As₂CsCu₃K₂ [#166], P = 2 GPa by HSE06 → computed minimum direct energy gap 1.932 eV
AlGeMn [#107] by HSE06 → computed minimum direct energy gap 2.102 eV
CdZn2In2O6 [R3m], at 5 GPa by r2SCAN+rVV10 → computed minimum direct energy gap 0.865 eV
GaInN₅Sc₃ [#160] by HSE06 → computed minimum direct energy gap 2.928 eV
Mg₂O₄Pt [#55] by r2SCAN+rVV10 → computed minimum direct energy gap 2.496 eV
N₂SiZn [#122], P = 15 GPa by HISS → computed minimum direct energy gap 5.471 eV
Y2OH4 [R-3m] by HSE06 → computed minimum direct energy gap 2.031 eV, mh* (harmonic average over directions) 0.136 mₑ, polycrystalline shear modulus in the Voigt-Reuss-Hill approximation 65.16 GPa, Hill-averaged Young's modulus 163.2 GPa, stiffness matrix element C11 227.3 GPa, stiffness matrix element C12 92.06 GPa
AsSbTe₃ [#8] by M05-2X → computed minimum direct energy gap 2.329 eV
F₆PbSr [#148] by QSGW → computed minimum direct energy gap 8.232 eV
As₂CsK₂RbZn [#160] by M05-2X → computed minimum direct energy gap 3.144 eV
AgAlSiSe4 [I-4] by HSE06 → computed minimum direct energy gap 3.236 eV
BiCl₆KMg [#149] by B3PW91 → computed minimum direct energy gap 5.411 eV